{"formula": "unimolecular gas-phase decomposition of AsH2(NiPr2) to AsH2 + NiPr2", "xc": "B2GP-PLYP-D3(BJ)//ωB97X-D3(BJ)", "remark": "not checked against measurements", "bond dissociation energy at 0 K [eV]": 2.19}
{"formula": "the gas-phase dissociation CoCp(CO)(OH2) → CoCp(CO) + H2O", "xc": "PBE0-D3(BJ)//ωB97X-D3(BJ)", "remark": "not checked against measurements; a ground state's spin is unsure", "bond dissociation energy at 0 K [eV]": 0.27}
{"formula": "gas-phase dissociation SbCl3(SMe2) → SbCl3 + Me2S", "xc": "PBE0-D3(BJ)//ωB97X-D3(BJ)", "remark": "not checked against measurements", "bond dissociation energy at 0 K [eV]": 0.48}
{"formula": "the gas-phase dissociation W(CO)5(NMe3) → W(CO)5 + NMe3", "xc": "ωB97M-V//ωB97X-D3(BJ)", "remark": "not checked against measurements", "bond dissociation energy at 0 K [eV]": 1.55}
{"formula": "gas-phase dissociation Y(NEtMe)2(OH) → Y(NEtMe)2 + OH", "xc": "r2SCAN-D4//ωB97X-D3(BJ)", "remark": "not checked against measurements", "bond dissociation energy at 0 K [eV]": 5.25}
{"formula": "the gas-phase dissociation Sc(iPr)Cl2 → Sc(iPr)Cl + Cl", "xc": "ωB97M-V//ωB97X-D3(BJ)", "remark": "not checked against measurements", "bond dissociation energy at 0 K [eV]": 5.35}
{"formula": "gas-phase dissociation MnCp(CO)2(CNMe) → MnCp(CO)2 + CNMe", "case": "CNMe: methyl isocyanide", "xc": "r2SCAN-D4//ωB97X-D3(BJ)", "remark": "not checked against measurements; the double hybrid and the other functionals disagree; a ground state's spin is unsure", "bond dissociation energy at 0 K [eV]": 2.34}
{"formula": "gas-phase dissociation AsCl2(OiPr) → AsCl2 + OiPr", "xc": "PBE0-D3(BJ)//ωB97X-D3(BJ)", "remark": "not checked against measurements", "bond dissociation energy at 0 K [eV]": 3.10}